Computed values

* glassy InGaZnO4, reaction In-O + NH3 → In-NH2 + H-O of one molecule with one In-O bond, representative In–O bond of 2.19 Å, attacked In 6-coordinated by O, leaving O bonded to 4 In at 108°, 112° and 139° to the bond, product state: r2SCAN+rVV10 (remark: a learned potential made the glass; other bonds change too; the attacked bond doesn't fully break) Bader charge on In at the site of attack 1.96 e, net Bader charge on the departing O -1.28 e, atoms-in-molecules (AIM) net charge of the molecule's nitrogen -1.30 e, atoms-in-molecules (AIM) net charge of the transferred hydrogen 0.60 e